crystal, space group, case, method, remark, result
gas-phase reaction SnH3(NMe2) → SnH2(NMe2) + H, -, -, PBE0-D3(BJ), -, bond dissociation enthalpy at 298 K 280.3 kJ/mol; reaction entropy at 298 K and 1 bar 116 J/(mol K)
Ba2Pd intermetallic, No. 62, "r2SCAN cell and atomic positions, with c > a > b", HSE06 + Boltzmann transport with a constant mean free path, the same calculation in r2SCAN missed its lab check; so anisotropic that a polycrystal's value can lie far from the mean, apparent carrier density from the size of the mean Hall coefficient at 295 K 0.756 ×10²² cm⁻³; Hall mobility at 295 K per nm of mean free path 2.30 cm²/(V s)
Mg-doped tetragonal (P42/nmc) Hf0.5Zr0.5O2 with Mg on 3.12% of cation sites and compensating vacancies on 1.56% of O sites, -, "on a (001) polar-phase template at 0% epitaxial strain, in its own energetically favored orientation, one Zr16Hf15MgO63 quasirandom configuration", r²SCAN+rVV10, not checked against measurements, theoretical band gap (counting any defect levels) 4.6 eV
H interstitial in amorphous InGaZnO4 (cooling rate 3 K/ps), -, site-averaged, r2SCAN meta-GGA, "a learned potential made the glass; probably too shallow; leaves out levels buried in the valence band, so may be too shallow", filled Kohn-Sham level of H relative to the conduction band minimum (charge -1) -1.01 eV